First-principles data

According to r2SCAN meta-GGA, a free-standing [110] nanowire (d = 0.8 nm) of AlPt (P2₁3, no. 198) (24 atoms/cell, cell formula Al₁₂Pt₁₂, 300 K, I ∥ wire axis) (remark: not checked against measurements) has a ballistic conductance at -0.2 eV relative to the Fermi level of 3.23 G₀, a ballistic conductance at -0.1 eV relative to the Fermi level of 2.29 G₀, a ballistic conductance at +0.1 eV relative to the Fermi level of 2.32 G₀ and a ballistic conductance at +0.2 eV relative to the Fermi level of 2.27 G₀.
According to PBEsol on rescaled r2SCAN geometries, a free-standing [100] nanowire (d = 0.98 nm) of Rh (Fm3̄m, no. 225) (21-atom repeat unit, axial transport at 300 K) (remark: not checked against measurements; functionals differ widely on its moments) has a ballistic conductance Gb of 10.6 G₀, a Sharvin conductance per unit cross section GSh/A of 1.09 ×10¹⁵ S/m², a ballistic conductance per unit area relative to bulk of 0.456 and a (σ/τ)/(σ/τ)_bulk at equal constant τ of 0.169.
According to PBEsol + non-self-consistent spin-orbit coupling, a free-standing 0.63 nm diameter [100] nanowire of Pt (Fm-3m) (8 atoms per repeat, 300 K, current along the wire) (remark: not checked against measurements) has a ballistic conductance at -0.2 eV relative to the Fermi level of 2.36 G₀, a ballistic conductance at -0.1 eV relative to the Fermi level of 3.54 G₀, a ballistic conductance at +0.1 eV relative to the Fermi level of 3.12 G₀ and a ballistic conductance at +0.2 eV relative to the Fermi level of 2.89 G₀.
At the r2SCAN meta-GGA level, a free-standing [111] nanowire (d = 0.46 nm) of ScAl₃ (Pm3̄m, no. 221) (7 atoms/cell, cell formula Al₅Sc₂, 300 K, I ∥ wire axis) (remark: not checked against measurements; partly reconstructed from the ideal cut; magnetic here, unlike the bulk, perhaps spuriously; its moments gain little, and may vanish with more k-points; a lower magnetic state may have been missed) shows a ballistic conductance Gb of 1.40 G₀, a Sharvin conductance per unit cross section GSh/A of 0.643 ×10¹⁵ S/m², a ballistic conductance per unit area relative to bulk of 1.18, a (σ/τ)/(σ/τ)_bulk at equal constant τ of 0.560 and a majority-spin fraction of the ballistic conductance of 64 %.